At the binary-encounter-Bethe (BEB) theory on G0W0 levels//ωB97X-D3(BJ) level, gaseous RuF3 (name: ruthenium trifluoride) (remark: not checked against measurements) shows a kiz (Maxwellian, Te = 2 eV) of 6.8e-17 m³/s, a kiz (Maxwellian, Te = 3 eV) of 7.9e-16 m³/s, a kiz (Maxwellian, Te = 5 eV) of 6.8e-15 m³/s and a kiz (Maxwellian, Te = 10 eV) of 4.4e-14 m³/s.
According to r2SCAN+rVV10, the reaction O-BCl2* + H2O → O-BCl(OH)* + HCl (co-reactant's ligand exchange; following O-H* + BCl3 → O-BCl2* + HCl; the grafted B is bonded to two O of the surface) on hydroxylated HfO₂(1̄11) of the monoclinic phase, with 2.3 terminal and 2.3 bridging OH groups per nm² (simulation box cross-sectional area: 1.31 nm2) (remark: this method missed its lab check on barriers; other bonds change too; the barrier may be largely the molecule's release from another site; the reference surface relaxed to a lower form) has an activation barrier for the reverse reaction, starting from the adsorbed products of 0.65 eV.
According to ωB97M-V//ωB97X-D3(BJ), gaseous Sc(SMe)2 (name: bis(methanethiolato)scandium) (remark: not checked against measurements; spin-contaminated) has an electron affinity (adiabatic, anion rearranged) of 0.97 eV.
According to binary-encounter-Bethe (BEB) theory on G0W0 levels//ωB97X-D3(BJ), gaseous BiMe3 (name: trimethylbismuth) (remark: not checked against measurements) has a kiz (Maxwellian, Te = 2 eV) of 6.9e-16 m³/s, a kiz (Maxwellian, Te = 3 eV) of 4.7e-15 m³/s, a kiz (Maxwellian, Te = 5 eV) of 2.7e-14 m³/s and a kiz (Maxwellian, Te = 10 eV) of 1.2e-13 m³/s.
At the r2SCAN molecular dynamics level, the recoil ejection of H from the surface of HCl/Ge(100) at a coverage of 0.8 HCl per nm² (starting from the clean p(2×2) buckled-dimer surface) (PKA: H with 1 H–Ge bond to the surface, depth from topmost atom: 0.52 Å, direction: outward normal, cell: 1.28 nm², temperature: 0 K) (remark: this method missed its lab check on differences between elements' cohesive energies; from the kinematics of one elastic head-on hit from behind, so not a sputtering threshold) shows an incident He ion energy Ei at which T_max reaches the recoil threshold of 4.96 eV, an incident Ne ion energy Ei at which T_max reaches the recoil threshold of 17.6 eV, an incident Ar ion energy Ei at which T_max reaches the recoil threshold of 33.2 eV, an incident Kr ion energy Ei at which T_max reaches the recoil threshold of 67.9 eV, an incident Xe ion energy Ei at which T_max reaches the recoil threshold of 105 eV and a minimum incident electron energy to transfer the threshold recoil energy of 1.46 keV.
According to rev-vdW-DF2, SiH2I adsorbed on Si-terminated IrSi(011) (axes b < a < c) precovered with 19.1 Ir per nm² (1.57 nm² cell) (remark: this method missed its lab check on clean surfaces; the surface itself rearranges; an adsorbed state may be short-lived) has a formation energy w.r.t. SiH₄(g) + HI(g) + H₂(g) of -2.87 eV.
According to binary-encounter-Bethe (BEB) theory on G0W0 levels//ωB97X-D3(BJ), gaseous SnHI (name: hydridoiodotin) (remark: not checked against measurements) has a total EI cross section (70 eV) of 10.7 Å², a total EI cross section (100 eV) of 9.56 Å², a total EI cross section (200 eV) of 6.72 Å², a total EI cross section (500 eV) of 3.59 Å² and a total EI cross section (1000 eV) of 2.09 Å².
At the HSE06 level, tantalum at an interstitial site (Taᵢ) in 4H-silicon carbide (4H structure, spin-1/2 center with net charge +2 and roughly Cs symmetry) shows a sum of C atomic spin populations of 0.39 electrons, a sum of Si atomic spin populations of 0.22 electrons and a sum of Ta atomic spin populations of 0.39 electrons.
According to r2SCAN+rVV10, a single In adatom on clean ZrN(100) (remark: the program warned about an electronic state) has a d(ad–N), shortest, most stable site of 2.32 Å, a vertical distance above the outermost atom of the clean surface, at the minimum-energy site of 2.16 Å, a Bader charge q in the most favorable site of -0.43 e and a size of the adatom's Hirshfeld spin moment at its lowest-energy binding site of 0.00 Bohr magnetons.
At the r2SCAN level, an O atom (neighbours Zn at 1.93 Å (which has 3 O), Zn at 1.94 Å (4 O), Zn at 2.01 Å (4 O), Zn at 2.13 Å (4 O); 1.95 Å from the defect) at an O vacancy (charge +2; the missing O was bonded to 4 Zn; nearest metals Zn at 2.1 Å, Zn at 2.4 Å, Zn at 2.5 Å, Zn at 3.1 Å and Zn at 3.2 Å) in a-InZnO (In:Zn = 1:5) (remark: not checked against measurements; a learned potential made the glass; includes a lasting rearrangement of the glass; without the cell's charged background, about 0.2 eV higher per unit of positive charge; with the core hole its sign may differ) shows an O 1s XPS binding energy shift (initial-state approximation) referenced to the mean of all O sites in the defect-free film of 0.90 eV and an initial-state contribution to the O 1s binding energy shift, referenced to the same atom with no defect present of 0.82 eV.
According to HISS, titanium-site bismuth (Bi_Ti) in anatase titanium dioxide [I4₁/amd, No. 141] (total spin moment of 1 μB in the 0 charge state and 0 μB in the -1 charge state) (remark: one charge is never the lowest (negative U); the host also self-traps holes; such values missed their lab check) has a classical (Franck-Condon) emission energy for radiative hole capture at charge -1 of 1.89 eV and a vertical valence-band-to-defect transition energy, initial charge 0 of 3.96 eV.
According to r2SCAN+rVV10, the reaction AlCl2* → AlCl* + Cl* (decomposition of an adsorbed fragment; the group's Cl moves to a surface Si atom that is three or more bonds from its site) at neighbouring atoms of two dimers in one row (Si-AlCl2 and Si-Cl) on Si(001)-(2×1) reconstructed surface with no other adsorbates (simulation box cross-sectional area: 2.36 nm2) (remark: the surface rearranged as it relaxed) has a TS bond length of the new Cl-Si bond of 2.14 Å and a TS bond length of the scissile Al-Cl bond of 2.90 Å.
According to HSE06-D3//r2SCAN+rVV10, W(CO)₆ on clean GaN(101̄0) (coverage 1.01 per nm², reacted: split into WC6O5 (on Ga and N) and O (on Ga), 1 C-O bond opened) (remark: not checked against measurements; other products may be lower) has a reactive adsorption energy relative to the gas-phase molecule (negative = exothermic) of -4.28 eV.
At the B3LYP-D4/C-PCM level, the first transition state in the aqueous cleavage of the Si-O bond of Si(OH)2-O in the ring Si(OH)2O(SiH2O)2 (a cluster model of strained SiO2) by HO2⁻ (keeping its O-O bond) (3 further explicit waters, etchant at 1 mol/L, associative path; at this point: Si-O forms) shows a Si–O(leaving group) distance of 1.655 Å, a magnitude of the imaginary wavenumber of 122 1/cm, a d(Si–O) of the forming bond of 2.403 Å and a forming bond–leaving group bond angle of 80 degrees.
According to r2SCAN+rVV10//rev-vdW-DF2, the reaction CH3C(CH)(O)O* + O* → CH3C(C)(O)O* + OH* on Ir(100) (remark: the same calculation in rev-vdW-DF2 missed its lab check) has an activation barrier with respect to the separately adsorbed reactants of 0.78 eV.
At the r2SCAN+rVV10 level, the reaction TiCl4 → TiCl3* + Cl* (dissociative adsorption) on TiN(100) clean surface (slab model with a 1.16 nm² lateral cell) (remark: not checked against measurements) shows an adsorption energy of the reactant before it reacts (negative values mean binding) of -4.39 eV.
At the HSE06 on r2SCAN geometries level, an O atom (bonded to 3 In and 1 Zn at 2.10 to 2.27 Å) in a-InZnO (In:Zn = 2:1) (pristine, quenched model 5) (remark: such values missed their lab check; a learned potential made the glass) shows a ¹⁷O quadrupolar coupling constant C_Q of 2.82 MHz.
According to r2SCAN molecular dynamics, the recoil ejection of Al from the surface of initially bare Al(110), then modified (added O: 6.7 per nm²) (kick along the outward normal to the Al atom, which has 7 Al-Al and 4 Al-O bonds to the surface and lies 1.75 Å below the highest atom, 0.90 nm² cell at 0 K, one trajectory after a recoil of 8.683 eV) has a maximum attractive force on the departing Al atom of 3.88 eV/Å, a vertical rise Δz of Al at maximum force of 1.34 Å, a zenith angle of the direction of travel as the ejected Al clears the surface of 12 degrees, an E_kin,∥(Al) on clearing the surface of 0.04 eV, a slab kinetic energy as the Al atom clears the surface of 0.62 eV and a maximum atomic displacement in the slab as the Al atom clears the surface of 0.86 Å.
According to r2SCAN+rVV10//rev-vdW-DF2, AlI3 adsorbed on Al/Sc-terminated Al3Sc(111) precovered with 8.6 Cl per nm² (1.16 nm² cell) (remark: the same calculation in rev-vdW-DF2 missed its lab check on clean surfaces) has an adsorption energy E_ads (negative = bound) of -0.83 eV.
At the PBEsol + harmonic transition-state theory on rescaled r2SCAN geometries and vibrations level, Br migration by the interstitial mechanism in Pd [Fm-3m] (under 1 bar of Br2, as if the solution stayed dilute and no compound formed) (remark: not checked against measurements; run without spin, though r2SCAN would give the crystal moments; the small cell strains the interstitial, raising its energy; the small cell strains the saddle, raising its energy; the barrier differs much at the rougher settings that chose the path) shows a log10 P (permeability in atoms/m/s, T = 100 °C) of -47.1, a log10 P (permeability in atoms/m/s, T = 400 °C) of -18.1 and a log10 P (permeability in atoms/m/s, T = 800 °C) of -4.6.
According to HSE06, polar orthorhombic (Pca21) Hf₀.₅Zr₀.₅O₂ with Mg on 6.25% of the cation sites and W on 6.25% of the cation sites (σ = 0, Hf₁₄Zr₁₄Mg₂W₂O₆₄ SQS (one configuration), monodomain, direction 1 = longest axis, direction 3 = +P defined from the fluorite structure) (remark: not checked against measurements) has a C44 of 87 GPa, a C55 of 72 GPa and a C66 of 112 GPa.
According to transition-state theory on RPBE with r2SCAN+rVV10's prefactor, an individual Pt adatom on Pt(111) with a 25% monolayer coverage of S (remark: not checked against measurements; the added element's arrangement is assumed) has a per-path rate constant for hopping in the lowest-barrier direction at 25 °C of 1.7e+06 s⁻¹, a per-path rate constant for hopping in the lowest-barrier direction at 100 °C of 2.8e+07 s⁻¹, a per-path rate constant for hopping in the lowest-barrier direction at 250 °C of 6.9e+08 s⁻¹ and a per-path rate constant for hopping in the lowest-barrier direction at 400 °C of 4e+09 s⁻¹.
According to harmonic transition-state theory on r2SCAN+rVV10//rev-vdW-DF2, SiH₄* → SiH₃* + H* on CsCl-type RuSi(110), Ru/Si termination, 6.2 CO per nm² precoverage (slab area 0.97 × 10⁻¹⁴ cm² per cell) (remark: the same calculation in rev-vdW-DF2 missed its lab check on clean surfaces' barriers; it may split as it lands) has a log10 of the forward rate coefficient in s⁻¹ at 200 °C of 5.9, a log10 of the forward rate coefficient in s⁻¹ at 300 °C of 7.2 and a log10 of the forward rate coefficient in s⁻¹ at 400 °C of 8.1.
According to r2SCAN, a Ga atom (bonded to 4 O; 2.57 Å from the defect) at interstitial H (charge +1; as a hydroxyl; nearest metals Ga at 2.5 Å, Ga at 2.6 Å, Ga at 2.6 Å, Zn at 2.7 Å and In at 2.8 Å) in a-In–Ga–Zn–O with cation ratio In:Ga:Zn = 2:3:1 (remark: such values missed their lab check; a learned potential made the glass; the sign means little, as η is near 1) has a gallium-71 quadrupolar coupling C_Q of 17.5 MHz and an electric field gradient asymmetry parameter of 0.94.